At the HSE03 level, rhombohedral ordered MgSn0.5Si0.5O3 (R3, no. 146) shows a calculated E_g^dir of 5.163 eV.

According to AM05, rhombohedral SiC (R-3m, no. 166) (ε = +1.6% along [11-20], all other strain components zero) has a lowest zone-center optical phonon frequency (negative if imaginary) of 192.1 cm-1.

According to WC, tetragonal Si3C (P-4m2, no. 115) (ε_biax = +3.6% in the (001) plane, all other strains zero) has a D(E) averaged from about 0.2 eV below to about 0.2 eV above E_F of 0.075 states/eV per atom.

According to PET-OMat-S (machine-learned potential), cubic TaWCo4 (F-43m, no. 216) has a ΔE_f of -0.1 eV per atom.

According to GGA-PBEsol, Cr3Si-type Nb3Al (-2% isotropic strain within the (001) plane) has a D(E) averaged from about 0.2 eV below to about 0.2 eV above E_F of 1.257 states/eV per atom, an energy relative to the unstrained structure of 9.654 meV per atom and a direction-averaged in-plane stress σ_ip (positive for tension) of -6.044 GPa.

According to SevenNet-l3i5+D3(BJ) (machine-learned potential), rhombohedral ordered WSe0.25S1.75 (R3m, no. 160) has a cell volume per atom of 18 Å^3/atom.

According to r²SCAN, SrPbTi2O6 (Imm2) (+3% uniaxial strain along [001]) has a CBM effective mass of 0.86 m_e.

According to B3LYP, B1 BaS (+2% [110] uniaxial strain) has a calculated E_g^dir of 3.731 eV. When unstrained BaS (NaCl type, Fm-3m) is measured, the smallest direct gap is 3.94 eV (single crystal, 2 K, direct gap at X point).

At the TPSS level, TiMoSi (P3m1) shows a ΔE_f of -0.1 eV per atom.

According to GGA-PBEsol, orthorhombic ScMnNi2P2 (Pmn2_1, no. 31) (ε_biax = +3% in the (001) plane, all other strains zero) has a calculated band gap of 0.0 eV.

According to HSE06@PBE, a 2D sheet of Sb2SeTe2 (under an in-plane biaxial strain of +1%) (remark: doubtful) has an ionization energy of 5.3 eV.

According to HSE06@PBE, tetragonal KLaHf2O6 (I-42m, no. 121) (+1.5% [001] uniaxial strain) has a calculated E_g^dir of 6.081 eV.

According to GGA-PBEsol, rhombohedral ordered Ga0.5Al0.5N (R-3m, no. 166) (using the ScAlN2 cell parameters) has a lowest zone-center optical phonon frequency (negative if imaginary) of 139.0 cm-1.

According to DFT-LDA, fluorite-type LuH2 (Fm-3m, no. 225) has a D(E) averaged from about 0.2 eV below to about 0.2 eV above E_F of 0.190 states/eV per atom and a mean Fermi velocity ⟨v_F⟩ of 7.180 10⁵ m/s.

At the DFT-LDA level, monoclinic CuBr2 (P2_1/c, no. 14) shows a D(E) averaged from about 0.2 eV below to about 0.2 eV above E_F of 0.658 states/eV per atom.

At the r2SCAN+D4 level, cubic CsKTe (F-43m, no. 216) shows a CBM effective mass of 0.33 m_e.

At the DFT-LDA level, orthorhombic Bi2Se3 (Pnma, no. 62) shows a calculated band gap of 0.8 eV. In the lab, Bi2Se3 (tetradymite, R-3m) shows a band gap of 0.27 eV (298 K).

According to HSE, CuAu-ordered Al0.5Ga0.5As (ε = +1% along [100], all other strain components zero) has a calculated band gap of 1.8 eV.

According to rev-vdW-DF2, trigonal GeBi2Sb2Te7 (P3m1, no. 156) (ε_biax = +3% in the (0001) plane, all other strains zero) has a mean distance to the closest neighbouring atom of 3.097 Å, a d_min(Bi–first shell) of 3.107 Å and a maximum distance from Bi to its first-shell neighbors of 3.314 Å.

According to PBE+D3(BJ), Al (Fm-3m) has a D(E) averaged from about 0.2 eV below to about 0.2 eV above E_F of 0.388 states/eV per atom.

According to LDA (VWN), trigonal TaWS3Te (P3m1, no. 156) has a D(E) averaged from about 0.2 eV below to about 0.2 eV above E_F of 0.449 states/eV per atom.

According to PBE+D3(BJ), rhombohedral ordered ZnSe0.5Te0.5 (R3m, no. 160) has a cell volume per atom of 25 Å^3/atom.

At the r²SCAN level, cubic HfPtSi (F-43m, no. 216) (remark: without LO-TO splitting) shows a highest phonon wavenumber at q = 0 (without LO–TO splitting) of 262 cm-1.

At the PET-OMat-S (machine-learned potential) level, Ti4RhAl7 (Pmmm) shows a cell volume per atom of 16 Å^3/atom.